Simulation summary

| Crystal | System | Theory | Remark | Result |
|---|---|---|---|---|
| SiH3OC(CH3)(CHC(CH3)(O)) adsorbed on Ru/Si-terminated CsCl-type RuSi(110) | - | r2SCAN+rVV10//rev-vdW-DF2 | the same calculation in rev-vdW-DF2 missed its lab check on binding energies; a lower, chelated state may have been missed | harmonic free energy of adsorption at 10 Pa and 200 °C -0.83 eV; harmonic free energy of adsorption at 10 Pa and 300 °C -0.49 eV; harmonic free energy of adsorption at 10 Pa and 400 °C -0.16 eV |
| CH3COOH adsorbed on bare Cu(100) | intact molecule, surface coverage 0.99 nm^-2 | r2SCAN+rVV10 | this method missed its lab check | adsorption energy (negative if bound) -0.78 eV |
| elementary step AlHI2* + * → AlI2* + H* on Al3Ta(110) with Al termination | - | rev-vdW-DF2 | - | Al-H bond length in the transition state (breaking bond) 2.61 Å; TS imaginary mode frequency with a frozen slab (absolute value) 343 cm-1; net Bader charge of the adsorbate at the transition state -1.16 e; ZPE(TS) − ZPE(reactant state) -0.06 eV |
| the reaction CHCHCHCHCH* → CHCHCHCHC* + H* on W(110) | - | harmonic transition-state theory on r2SCAN+rVV10//rev-vdW-DF2 | the same calculation in rev-vdW-DF2 missed its lab check on barriers | log₁₀ of the forward rate constant kf (s⁻¹) at 200 °C 9.3; log₁₀ of the forward rate constant kf (s⁻¹) at 300 °C 10.1; log₁₀ of the forward rate constant kf (s⁻¹) at 400 °C 10.6; log10 of the reverse rate coefficient in s⁻¹ per surface site at 300 °C, for unit coverages of the reacting species 3.5 |
| HfBr4 adsorbed on α-cristobalite SiO2(101) with a mixed termination of 2.4 trimethylsiloxy and 2.4 OH nm⁻² | intact molecule, surface coverage 0.61 nm^-2 | ωB97M-V//r2SCAN+rVV10 | not checked against measurements; distant slab atoms move, so it may depend on the cell's size; one of several forms of this termination | adsorption energy (negative if bound) -1.07 eV |
| Mo(CH2CHCH2)Cp(CO)2 adsorbed on Mo(110) precovered with 4.6 O per nm² | simulation cell of 1.75 nm² in the surface plane | r2SCAN+rVV10//rev-vdW-DF2 | the same calculation in rev-vdW-DF2 missed its lab check on clean surfaces | adsorption energy E_ads (negative = bound) -5.28 eV |
| SiHN(C(CH3)(NCH(CH3)2))(CH(CH3)2) on a CoSi(100) surface with Co and Si atoms in its terminating layer | - | rev-vdW-DF2 | - | net charge of the adsorbed species by Bader analysis -0.09 e; adsorption-induced work function change at a coverage of one adsorbate per 1.56 nm² -1.06 eV; highest harmonic wavenumber of the adsorbate 3136 cm-1 |
| RhCl2 adsorbed on Rh(211) already carrying 3.7 Cl adatoms per square nanometre | simulation cell of 1.07 nm² in the surface plane | rev-vdW-DF2 | this method missed its lab check on clean surfaces | formation energy E_f with respect to solid rhodium and gaseous HCl and H2 -1.90 eV; change in adsorption energy relative to the clean surface (positive = weaker binding) 0.52 eV |
| HfO2:(Ta,N) in the polar Pca2₁ phase, 6.25% cation-site Ta and 3.12% anion-site N | 0 GPa, Hf30Ta2O62N2 quasirandom supercell, single configuration, single domain, 1-axis on the long axis, 3-axis on the polarization vector as defined from cubic fluorite | LDA | not checked against measurements | stiffness coefficient C44 96 GPa; stiffness coefficient C55 101 GPa; stiffness coefficient C66 143 GPa |
| amorphous 5:1:3 indium-gallium-zinc oxide | O atom (bonded to 2 In, 1 Ga and 1 Zn; 2.69 Å from the defect) at an O vacancy holding one H (charge -1; as H on metal; the missing O was bonded to 1 Ga and 2 Zn; nearest metals In at 1.6 Å, In at 1.8 Å, Zn at 1.9 Å, Zn at 3.5 Å and In at 3.6 Å) | HSE06 on r2SCAN geometries | such values missed their lab check; a learned potential made the glass; it may ionize in a larger cell; metals trap two of the electrons, and in HSE06 such forms are almost never as stable as charge +1 | electric quadrupole coupling constant C_Q of the O-17 nucleus -3.41 MHz |
| amorphous Ga-Zn oxide (Ga:Zn = 1:5) | O atom (neighbours Ga at 1.85 Å (which has 3 O), Zn at 1.96 Å (4 O), Zn at 2.02 Å (4 O); 2.94 Å from the defect) at an O vacancy (charge +1; the missing O was bonded to 1 Ga and 2 Zn; nearest metals Ga at 1.7 Å, Zn at 1.9 Å, Zn at 2.3 Å, Zn at 3.3 Å and Zn at 3.6 Å) | LAK on r2SCAN geometries | a learned potential made the glass; the structure isn't a minimum in HSE06; this form is never the stable one in HSE06 | Ns↑ − Ns↓ in the atom's PAW sphere 0.004 electrons; p contribution to the atom's net spin in its projector augmented-wave (PAW) sphere 0.052 electrons |
| gas-phase dissociation SiCl(OEt) → Si(OEt) + Cl | - | B2GP-PLYP-D3(BJ)//ωB97X-D3(BJ) | not checked against measurements | bond dissociation energy D_0 4.59 eV |
| gas-phase dissociative ionization e⁻ + Hf(OEt)2 → Hf(OEt) + OEt⁺ (rearranged) + 2 e⁻ | - | CCSD(T)//ωB97X-D3(BJ) | not checked against measurements | thermochemical reaction threshold ΔE(0 K) 11.60 eV |
| amorphous-phase In2O3 | O atom (bonded to 4 In; 2.66 Å from the defect) at an O vacancy (charge +2; the missing O was bonded to 4 In; nearest metals In at 2.5 Å, In at 2.6 Å, In at 2.6 Å, In at 2.8 Å and In at 3.3 Å) | r²SCAN | such values missed their lab check; a learned potential made the glass | electric quadrupole coupling constant C_Q of the O-17 nucleus 3.43 MHz; quadrupolar asymmetry parameter ηQ 0.40 |
| an isolated pair of neutral Si and Os atoms | lowest electronic state found, the interaction energy over the bare nuclei's repulsion | scalar-relativistic r2SCAN | not checked against measurements | screening function of the repulsive pair potential at 0.25 Å 0.162; screening function of the repulsive pair potential at 0.3 Å 0.124; screening function of the repulsive pair potential at 0.35 Å 0.0969; screening function of the repulsive pair potential at 0.4 Å 0.0770; screening function of the repulsive pair potential at 0.45 Å 0.0615; screening function of the repulsive pair potential at 0.5 Å 0.0493 |
| interstitial H near the Al2O3/GaN(0001) interface | 5.1 Å into GaN from interface 2, N face (000-1) of GaN against Al2O3, bonded to 1 N at charge +1 and to 3 Ga at charge -1 | HSE06 | one site in one model | M_tot (spin) for charge state +1 0.00 μ_B; d_min of the H atom (bond to N, q = +1) 1.005 Å; partial charge of the hydrogen atom from intrinsic atomic orbitals, charge state +1 0.25 e |